| crystal | case | theory | remark | result |
|---|---|---|---|---|
| clean GaAs(110) surface | etch step *GaCl + HCl(g) → *GaCl-Cl + H (on 1 As), where Cl is shared with Ga (HCl splitting its H-Cl bond; once the site has reacted with 1 HCl), 1.35 nm² surface cell | r2SCAN+rVV10 | the molecule first splits at other atoms; the saddle covers only a later part of the step | zero-point correction to the activation barrier (from the start of the path) -0.01 eV; zero-point energy difference, transition state minus isolated reactants 0.05 eV |
| Si0.5Ge0.5(100)-(2×1), with one H on each dimer atom | etch step H2O2(g) → H2O (near the surface, with no covalent bond to it) + O (on its neighbour Si and a further Si), with the surface's Si-Si parted (the first reaction of H2O2 near the Ge-Si back bond of (*Si)2(*SiH)GeH), near the site: one Si atom starts bonded to Si at 2.35, Ge at 2.38, Ge at 2.40, Ge at 2.41 Å, 1.22 nm² cell | r2SCAN+rVV10 | one random arrangement of the alloy | zero-point correction to the activation barrier from the adsorbed state -0.06 eV; zero-point contribution to the energy of the transition state above the separated reactants -0.03 eV; ΔZPE of adsorption before reaction 0.03 eV; zero-point contribution to the reaction energy, referenced to the separated reactants and taken to the product 0.05 eV |
| (OH + H)/Ge(100)-(2×1) (one pair on each dimer, every OH on the same side of the row) | etch step (*Ge)2(*GeH)Ge(OH) + H2O(g) → (*Ge)(*GeH)Ge(OH)2 + *GeH (H2O breaking the Ge-Ge back bond), reacting Ge with initial Ge–O 1.80 Å and Ge–Ge 2.44, 2.45, 2.52 Å, 2.45 Å bond cleaved, 1.28 nm² supercell | r2SCAN+rVV10 | - | ZPE correction to the activation energy from the adsorbed state -0.16 eV; zero-point energy difference, transition state minus isolated reactants -0.06 eV; ΔZPE for reactant adsorption 0.1 eV; vibrational zero-point correction to the product energy with respect to the infinitely separated reactants 0.00 eV |
| α-cristobalite SiO2(101) with 4.9 single silanols per nm² | reaction O-Fe(iPr-amd)* + HCOOH → O-Fe(O2CH)* + HiPr-amd (co-reactant's ligand exchange; following O-H* + Fe(iPr-amd)2 → O-Fe(iPr-amd)* + HiPr-amd; the grafted Fe is bonded to one O and one OH of the surface; iPr-amd = N,N'-diisopropylacetamidinato), 1.63 nm² cell | r2SCAN+rVV10 | - | zero-point energy correction to the activation energy from the adsorbed state -0.01 eV; zero-point vibrational contribution to the energy of the activated complex, relative to the separated reactants 0.00 eV; zero-point correction to E_ads before reaction 0.01 eV; change in zero-point energy from the separated reactants to the separated products 0.04 eV |
| (110) surface of silicon with one H atop every top-layer Si atom | etch step (*Si)(*SiH)2SiBr + Br(g) → (*SiH)2SiBr2 + *Si• (Br• breaking the Si-Si back bond), 1.25 nm² surface cell | r2SCAN+rVV10 | the etchant has already bound at the start; the saddle may be that of another motion | zero-point correction to the activation barrier (from an intermediate) 0.00 eV |
| Cl-passivated Ge(001)-(2×1) | reaction BH3(g) + Cl* → BH2* + HCl(g) (exchange with a surface group; the two bonds swap partners) at a surface Sn atom next to Ge, 2.56 nm² surface cell | r2SCAN+rVV10 | the saddle covers only part of the step | zero-point energy correction to the activation energy from the adsorbed state -0.10 eV; zero-point vibrational contribution to the energy of the activated complex, relative to the separated reactants 0.00 eV |
| bare TiN(111) with Ti as the outermost layer | etch step CF4(g) → CF3 (on 3 Ti) + F (on 3 Ti) (CF4 breaking its C-F bond), 0.93 nm² surface cell | r2SCAN+rVV10 | r2SCAN+rVV10's magnetism here may be an artefact | zero-point correction to the activation barrier from the adsorbed state -0.05 eV; zero-point contribution to the energy of the transition state above the separated reactants -0.05 eV; ΔZPE of adsorption before reaction 0.01 eV; zero-point contribution to the reaction energy, referenced to the separated reactants and taken to the product -0.09 eV |
| clean InN(11-20) surface | reaction Al(CH3)3(g) → Al(CH3)2* + CH3* (dissociative adsorption; Al(CH3)2 goes to the N atom and CH3 to the In atom) at two bonded surface atoms (bare In and bare N), 1.40 nm² surface cell | r2SCAN+rVV10 | the saddle covers only part of the step; the saddle may be that of another motion | zero-point energy correction to the activation energy from the adsorbed state -0.07 eV; zero-point vibrational contribution to the energy of the activated complex, relative to the separated reactants 0.02 eV |